Simulation summary

Pd2BiSb (P-6m2, No. 187), neutral antimony antisite on the palladium site, 32-atom cell, from the pure elements | DFT (r2SCAN) (remark: doubtful: it includes the strain energy of another functional's geometry) | formation energy: 1.5 eV
AgCuAl3 (P3m1, No. 156), lead on the silver site, 1 in 6 | DFT (PBEsol) | density of states within about 0.4 eV of the Fermi level: 0.299 states/eV per atom
monoclinic HfO2 (P21/c), neutral Hf vacancy, 24-atom cell | DFT (PBEsol) | mean outward shift of the defect site's first shell of neighbours: 0.191 Å | largest shift of a host atom: 0.437 Å
NaCu7O4 (C2/m, No. 12), fluorine on the oxygen site (4-fold site), 1 in 8 | DFT (r2SCAN) | largest spin moment on one atom: 0.115 μB
CaMg2Bi2 (P-3m1), (11-20) surface, 7.2 Å film | DFT (LDA) (remark: doubtful: it includes the strain energy of another functional's geometry) | surface energy: 0.7 J/m2
K2NaTaNb2O9 (Pm) | DFT (PBE) | formation energy: -2.6 eV/atom
SnO2 (Cmmm), Bi substituting for Sn (site 2 of 2), under +1% of biaxial strain in the (110) plane, 1 in 8 | SCAN | calculated widest gap near the Fermi level: 0.908 eV | calculated gap between filled and empty levels: 0.000 eV; vs expt.: undoped SnO2 (P42/mnm): band gap 3.54 eV
Al2SeS (Pmn21), (100) surface, 5.6 Å film | DFT (LDA) | ionization energy: 5.2 eV
La2NbCrGe6 (P-3m1, No. 164) | SevenNet-0 (machine-learned potential) | volume: 20 Å³/atom
ilmenite-type magnesium metagermanate, silver on the magnesium site, 1 in 8 | PET-OMat-S (machine-learned potential) | substitution energy: 6.5 eV
aluminum oxide (Al2O3), thin film exposing the (100) face, about 12 Å thick | DFT (PBEsol) | ionization energy: 6.9 eV
La3Si2 (P4/mbm, No. 127), bismuth on the silicon site, 1 in 12 | DFT (PBEsol) | density of states within about 0.4 eV of the Fermi level: 0.977 states/eV per atom
CrZn3As2Cl2 (Cmm2, No. 35), neutral arsenic vacancy, 32-atom cell, from the pure elements | r2SCAN+rVV10 (remark: doubtful: it includes the strain energy of another functional's geometry) | formation energy: 1.9 eV
Cu3NbSe4 (P-42m), Ta substituting for Nb, under -3% of biaxial strain in the (001) plane (on the ordered crystal's own axes), 1 in 4 | DFT (LDA) (remark: doubtful: it includes the strain energy of another functional's geometry) | substitution energy: 0.1 eV
BaPbMoWO8 (I-4, No. 82) | GW (G0W0 from PBE) | calculated band gap: 5.3 eV
alpha-Sn (Fd-3m), neutral Sn vacancy, 32-atom cell | DFT (PBEsol) | density of states within about 0.4 eV of the Fermi level: 0.335 states/eV per atom